DFT results

Task: estimate the DFT (PBEsol) result for the amorphous phase of Ru65Al35 (quenched from the melt) (remark: a learned potential made the glass).
Answer: shortest distance from Al to the nearest Al 2.47 Å, shortest distance from Al to the nearest Ru 2.38 Å and shortest distance from Ru to the nearest Ru 2.36 Å

Q: What does DFT (PBEsol) give for amorphous AuAl (melt-quenched) (remark: a learned potential made the glass)?
A: The shortest distance from Al to the nearest Al is 2.66 Å, the shortest distance from Al to the nearest Au is 2.45 Å and the shortest distance from Au to the nearest Au is 2.70 Å.

Q: What does DFT (PBEsol) give for randomly distributed substitutional Ru on Al sites in RuAl intermetallic [Pm-3m] (c = 2.8/100 per lattice site, or 6% relative to Al sites only)?
A: The shortest distance from Al to the nearest Al is 2.90 Å, the shortest distance from Al to the nearest Ru is 2.52 Å and the shortest distance from Ru to the nearest Ru is 2.47 Å.

Task: estimate the DFT (PBEsol) result for randomly distributed substitutional Rh on Al sites in RhAl intermetallic [Pm-3m] (c = 2.8/100 per lattice site, or 6% relative to Al sites only).
Answer: shortest distance from Al to the nearest Al 2.93 Å, shortest distance from Al to the nearest Rh 2.45 Å and shortest distance from Rh to the nearest Rh 2.56 Å

Q: What does DFT (PBEsol) give for the amorphous phase of Re2Al (quenched from the melt) (remark: not fully relaxed; a learned potential made the glass)?
A: The shortest distance from Al to the nearest Al is 2.52 Å, the shortest distance from Al to the nearest Re is 2.45 Å and the shortest distance from Re to the nearest Re is 2.41 Å.

Q: What does DFT (PBEsol) give for random vacancies on the Mo sublattice of Mo3Al intermetallic [Pm-3n] (c = 6.2/100 per lattice site, or 8% relative to Mo sites only)?
A: The shortest distance from Al to the nearest Al is 3.93 Å, the shortest distance from Al to the nearest Mo is 2.62 Å and the shortest distance from Mo to the nearest Mo is 2.34 Å.

Task: estimate the DFT (PBEsol) result for chemical (antisite) disorder in IrAl intermetallic [Pm-3m] (long-range order parameter S = 0.51, with 1 fully ordered and 0 fully disordered) (remark: the lattice partly rebuilt itself on relaxing; a cell changed shape, which a film might not allow; not fully relaxed).
Answer: shortest distance from Al to the nearest Al 2.52 Å, shortest distance from Al to the nearest Ir 2.32 Å and shortest distance from Ir to the nearest Ir 2.57 Å

Q: What does DFT (PBEsol) give for the amorphous phase of Cu65Al35 (quenched from the melt) (remark: one sample is partly crystalline; a learned potential made the glass)?
A: The shortest distance from Al to the nearest Al is 2.54 Å, the shortest distance from Al to the nearest Cu is 2.28 Å and the shortest distance from Cu to the nearest Cu is 2.31 Å.

Task: estimate the DFT (PBEsol) result for randomly distributed substitutional Al on W sites in tungsten nitride W2N [I41/amd] (c = 12.0/100 per lattice site, or 18% relative to W sites only).
Answer: shortest distance from Al to the nearest Al 2.76 Å, shortest distance from Al to the nearest N 1.94 Å, shortest distance from Al to the nearest W 2.59 Å, shortest distance from N to the nearest N 2.67 Å, shortest distance from N to the nearest W 2.04 Å and shortest distance from W to the nearest W 2.56 Å

Task: estimate the DFT (PBEsol) result for randomly distributed substitutional Li on Al sites in LiAl intermetallic [Fd-3m] (c = 6.2/100 per lattice site, or 12% relative to Al sites only).
Answer: shortest distance from Al to the nearest Al 2.67 Å, shortest distance from Al to the nearest Li 2.69 Å and shortest distance from Li to the nearest Li 2.64 Å

Task: estimate the DFT (PBEsol) result for antisite disorder in Cu3Al [Pmmn] (long-range order parameter 0.00, where 1 is ordered and 0 random).
Answer: shortest distance from Al to the nearest Al 2.58 Å, shortest distance from Al to the nearest Cu 2.43 Å and shortest distance from Cu to the nearest Cu 2.47 Å

Task: estimate the DFT (PBEsol) result for the amorphous phase of Ti3Al (quenched from the melt) (remark: a learned potential made the glass).
Answer: shortest distance from Al to the nearest Al 2.43 Å, shortest distance from Al to the nearest Ti 2.55 Å and shortest distance from Ti to the nearest Ti 2.35 Å

Task: estimate the DFT (PBEsol) result for randomly distributed substitutional Ti on Al sites in TiAl intermetallic [P4/mmm] (c = 11.8/100 per lattice site, or 24% relative to Al sites only).
Answer: shortest distance from Al to the nearest Al 2.78 Å, shortest distance from Al to the nearest Ti 2.75 Å and shortest distance from Ti to the nearest Ti 2.71 Å

Task: estimate the DFT (PBEsol) result for randomly distributed substitutional Al on Mo sites in Mo [Im-3m] (c = 12.0/100 per lattice site).
Answer: shortest distance from Al to the nearest Al 2.70 Å, shortest distance from Al to the nearest Mo 2.67 Å and shortest distance from Mo to the nearest Mo 2.59 Å

Task: estimate the DFT (PBEsol) result for chemical (antisite) disorder in OsAl intermetallic [Pm-3m] (long-range order parameter S = 0.75, with 1 fully ordered and 0 fully disordered).
Answer: shortest distance from Al to the nearest Al 2.53 Å, shortest distance from Al to the nearest Os 2.46 Å and shortest distance from Os to the nearest Os 2.49 Å

Task: estimate the DFT (PBEsol) result for randomly distributed substitutional Pt on Al sites in PtAl intermetallic [P213] (c = 6.2/100 per lattice site, or 12% relative to Al sites only).
Answer: shortest distance from Al to the nearest Al 2.85 Å, shortest distance from Al to the nearest Pt 2.46 Å and shortest distance from Pt to the nearest Pt 2.63 Å

Task: estimate the DFT (PBEsol) result for the amorphous phase of Ir80Al20 (quenched from the melt) (remark: a learned potential made the glass).
Answer: shortest distance from Al to the nearest Al 2.62 Å, shortest distance from Al to the nearest Ir 2.38 Å and shortest distance from Ir to the nearest Ir 2.45 Å

Task: estimate the DFT (PBEsol) result for randomly distributed substitutional Al on Rh sites in Rh [Fm-3m] (c = 12.0/100 per lattice site).
Answer: shortest distance from Al to the nearest Al 2.71 Å, shortest distance from Al to the nearest Rh 2.56 Å and shortest distance from Rh to the nearest Rh 2.61 Å